The reaction Al-O + H2 → Al-H + H-O of one molecule with one Al-O bond in amorphous phase of Al$_2$O$_3$ (arithmetic mean across 3 typical bonds) was studied in r2SCAN on r2SCAN+rVV10 geometries (remark: the same calculation in r2SCAN+rVV10 missed its lab check on reaction energies; a learned potential made the glass; the search is unsure in glasses with a metal; many such bonds gave no path; at some sites the attacked bond doesn't fully break), where its energy of reaction from the separated gas molecule and glass, negative when energetically favored equals 1.91 eV. The reaction O-H* + MoCl5 → O-MoCl4* + HCl at a full inhibitor layer of 2,2,6,6-tetramethyl-3,5-heptanedione (enol) (bound by Hthd + OH* → C11H19O2* + H2O; 1.4 per nm²), less one molecule per cell, on amorphous SiO2 with 4.1 OH per nm² (1.45 nm² cell) was studied in r2SCAN+rVV10 (remark: not checked against measurements; one patch of a glass that a learned potential made; the slab has a lower form), where its ΔE, separated reactants → separated products equals -0.20 eV. Within r2SCAN+rVV10, the reaction [C4H7O]* + Mo(PhEt)2 → [C4H7O]Mo(PhEt)* + PhEt (Mo(PhEt)2 = bis(ethylbenzene)molybdenum) at a full inhibitor layer of butanal (bound by butanal → C4H7O* + ½ H2; 5.6 per nm²) on clean TiN (100) facet (1.78 nm² of surface per supercell) (remark: not checked against measurements; its electronic state is in doubt) is found to have a ΔE$_{rxn}$ (separated reactants → adsorbed products) of 2.38 eV. the splitting of adsorbed CHNH$_2$ into adsorbed CNH$_2$ and one hydrogen adatom on the silicon-terminated (10-11) plane of hexagonal MoSi$_2$ was studied in optB88-vdW//rev-vdW-DF2 (remark: not checked against measurements), where its reaction energy at infinite separation of the adsorbed species equals 0.03 eV. Within r2SCAN+rVV10, the reaction MoO2Cl2 → MoO2Cl* + Cl* at a full inhibitor layer of acetylacetone (enol) (bound by Hacac → C5H7O2* + ½ H2; 3.3 per nm²), less one molecule per cell, on clean molybdenum (110) surface (1.54 nm² of surface per supercell) (remark: not checked against measurements) is found to have a ΔE$_{rxn}$ (separated reactants → adsorbed products) of -2.83 eV. Within optB88-vdW//r2SCAN+rVV10, the reaction RuCpEt(CO)2 → C9H9O2Ru* + H* (by C-H scission; RuCpEt(CO)2 = dicarbonyl(cyclopentadienyl)(ethyl)ruthenium) on bare W(110) (1.13 nm² cell) (remark: not checked against measurements) is found to have a reaction energy to the adsorbed products relative to the separated reactants (annealed surface) of -4.30 eV. the bond scission of adsorbed CHNH that gives CNH* and H* on ruthenium (10-11) was studied in RPBE//rev-vdW-DF2 (remark: not checked against measurements), where its reaction energy at infinite separation of the adsorbed species equals -0.02 eV. Within r2SCAN+rVV10, the etch step HBr(g) → Br (on 1 Hf) + H (on 1 O) (HBr splitting its H-Br bond, starting over Hf and O) on hydroxylated monoclinic HfO$_2$(-111) with terminal OH, bridging OH and H$_2$O densities of 2.3, 2.3 and 2.3 nm⁻², respectively (periodic surface cell, 1.31 nm² in area) (remark: not checked against measurements) is found to have an energy of reaction, separated reactants to product of -1.64 eV and an E$_{product}$ − E$_{reactants}$ for the same dissociation (reactants separated, product the lowest in energy found and possibly bonded otherwise than written) of -1.70 eV. Within HSE06-D3(BJ)//r2SCAN+rVV10 with a CCSD(T) cluster correction, the reaction SnH3* + H* → SnH2* + H2(g) (elimination from an adsorbed fragment; the group's H leaves with the other site's H) at the two atoms of one dimer (Ge-SnH3 and Ge-H) on (001)-oriented Si with an otherwise H-saturated 2×1 surface reconstruction (simulation box cross-sectional area: 2.36 nm2) (remark: not checked against measurements; the path's product lies well above the lowest) is found to have a reaction energy ΔE with the products at infinite separation of 1.86 eV, a reaction energy (to the adsorbed products, before desorption) of 1.76 eV and a ΔE$_{des}$ (gaseous product) of 0.10 eV. conversion of the ring species cyclo[CCCH$_2$CH$_2$CHCHCHCH$_2$]* to cyclo[CCCH$_2$CH$_2$CCHCHCH$_2$]* with release of H* onto Rh(211) was studied in RPBE//rev-vdW-DF2 (remark: not checked against measurements), where its reaction energy at infinite separation of the adsorbed species equals 0.66 eV. The reaction N-H* + Ru(chd)(CO)3 → N-Ru(CO)3(chd·H)* (Ru(chd)(CO)3 = tricarbonyl(1,3-cyclohexadiene)ruthenium) on amorphous Si$_3$N$_4$ surface with 4.3 NH$_2$ nm⁻² and 4.3 NH nm⁻² (1.16 nm² of surface per supercell) was studied in optB88-vdW//r2SCAN+rVV10 (remark: not checked against measurements; its edge-sharing tetrahedra may be unusually reactive; one patch of a glass that a learned potential made; the slab has a lower form), where its ΔE$_{rxn}$ (separated reactants → adsorbed products) equals 0.33 eV. Within rev-vdW-DF2, loss of one H from SiHOC(CH$_3$)(CHC(CH$_3$)(O))* to form SiOC(CH$_3$)(CHC(CH$_3$)(O))* and H* on nickel (111) (remark: not checked against measurements) is found to have a reaction energy at infinite separation of the adsorbed species of -0.14 eV. Within RPBE//rev-vdW-DF2, breakdown of CCC already adsorbed on Si-terminated CoSi$_2$(111) into C2* and adsorbed C (remark: not checked against measurements; the surface itself rearranges) is found to have a reaction energy at infinite separation of the adsorbed species of 0.58 eV. Within HSE06-D3(BJ)//r2SCAN+rVV10, the reaction Mo(CO)6 → Mo(CO)5* + CO on Si(100)-2×1:H, with a single H on every dimer atom (1.18 nm² of surface per supercell) (remark: not checked against measurements) is found to have a ΔE$_{rxn}$ (separated reactants → adsorbed products) of 0.10 eV, a ΔE, separated reactants → separated products of 0.34 eV and an energy of desorption of the volatile product of 0.24 eV. Within rev-vdW-DF2//r2SCAN+rVV10, the reaction O-H* + O-Ti(OiPr)3* → (O)2Ti(OiPr)2* + iPrOH (later ligand exchange; following O-H* + Ti(OiPr)4 → O-Ti(OiPr)3* + iPrOH; the grafted Ti is bonded to one O and one OH of the surface) on amorphous InGaZnO$_4$ surface with an OH density of 6.9 nm⁻² (slab model with a 1.16 nm² lateral cell) (remark: not checked against measurements; one patch of a glass that a learned potential made) is found to have a reaction energy ΔE$_r$ to the isolated products of 0.87 eV, a reaction energy with products still adsorbed of 0.08 eV and an energy required to desorb the gaseous product of 0.79 eV. Within r2SCAN+rVV10, the reaction [C4H9N]H* + RuO4 → [C4H9N]ORuO2(OH)* at a full inhibitor layer of butylamine (bound by BuNH2 → C4H10N* + ½ H2; 6.1 per nm²) on clean copper (111) surface (1.48 nm² of surface per supercell) (remark: not checked against measurements) is found to have a ΔE$_{rxn}$ (separated reactants → adsorbed products) of -1.22 eV.